Sr<sub>3</sub>CaZn<sub>8</sub> (R3m) by r2SCAN → Re ε<sub>r</sub> at 633 nm wavelength -15, dielectric loss factor ε″ at 633 nm wavelength 7.4
Ba<sub>2</sub>MgZn<sub>7</sub> (P-4m2) by r2SCAN → Re ε<sub>r</sub> at 633 nm wavelength -10, dielectric loss factor ε″ at 633 nm wavelength 14
Y<sub>8</sub>BTe<sub>4</sub>Se<sub>3</sub> (R-3m) by r²SCAN+rVV10 → Re ε<sub>r</sub> at 633 nm wavelength 0.31, dielectric loss factor ε″ at 633 nm wavelength 6.9
Ru<sub>5</sub>Pt (Amm2) by r2SCAN → Re ε<sub>r</sub> at 633 nm wavelength -7.9, dielectric loss factor ε″ at 633 nm wavelength 50
MgAg<sub>8</sub>Sn<sub>2</sub> (C2/m) by r2SCAN → Re ε<sub>r</sub> at 633 nm wavelength -20, dielectric loss factor ε″ at 633 nm wavelength 20
MgTa<sub>2</sub>B<sub>6</sub> (P6/mmm) by r2SCAN → Re ε<sub>r</sub> at 633 nm wavelength 1.9, dielectric loss factor ε″ at 633 nm wavelength 23
Ca4PdAu (P4/mmm) by r2SCAN → Re ε<sub>r</sub> at 633 nm wavelength -14, dielectric loss factor ε″ at 633 nm wavelength 14
Sc<sub>4</sub>GaCSb (Cmcm) by r2SCAN → Re ε<sub>r</sub> at 633 nm wavelength 2.2, dielectric loss factor ε″ at 633 nm wavelength 15
Zr<sub>5</sub>Si<sub>3</sub> (I4/mcm) by r2SCAN → Re ε<sub>r</sub> at 633 nm wavelength 2.9, dielectric loss factor ε″ at 633 nm wavelength 14
Hg<sub>2</sub>SeS (I-42d) by r²SCAN+rVV10 → Re ε<sub>r</sub> at 633 nm wavelength 9.1, dielectric loss factor ε″ at 633 nm wavelength 4.5
Mg<sub>2</sub>Au<sub>6</sub>Sn (C2/m) by r2SCAN → Re ε<sub>r</sub> at 633 nm wavelength -15, dielectric loss factor ε″ at 633 nm wavelength 17
TiPd<sub>8</sub>Al<sub>2</sub> (C2/m) by r2SCAN → Re ε<sub>r</sub> at 633 nm wavelength -5.7, dielectric loss factor ε″ at 633 nm wavelength 34
MgMoRu<sub>2</sub> (P4/mmm) by r2SCAN → Re ε<sub>r</sub> at 633 nm wavelength 10, dielectric loss factor ε″ at 633 nm wavelength 35
LaNi<sub>2</sub>BiAs (P4/nmm) by r2SCAN → Re ε<sub>r</sub> at 633 nm wavelength 1.6, dielectric loss factor ε″ at 633 nm wavelength 17
LaAg<sub>2</sub>Al (P6<sub>3</sub>/mmc) by r2SCAN → Re ε<sub>r</sub> at 633 nm wavelength -3.1, dielectric loss factor ε″ at 633 nm wavelength 15
Ca<sub>2</sub>Au<sub>6</sub>Ge (P-3m1) by r2SCAN → Re ε<sub>r</sub> at 633 nm wavelength -14, dielectric loss factor ε″ at 633 nm wavelength 20